Computed values

Stillinger-Weber (force field) predicts that the (010) surface plane of Zn5HgTe6 [Cm] (film thickness 6.5 Å) has a surface formation energy of 0.70 J/m^2.

PBEsol gives PdPtNi2Ge2Si2 [Pm] an average bond length from Pd to its 9 closest atoms of 2.572 Å and an average bond length from Pt to its 9 closest atoms of 2.577 Å.

r2SCAN predicts that Sc5Ga3O12 [R3] has a volume per atom of 10.9 Å³ per atom.

r2SCAN gives v_Ti⁰ (next to 2 C and 4 N) in Ti3Hf3C2N4 [Cm] (vs. pure elements, 36 atoms/cell) a ΔE_f of 3.99 eV.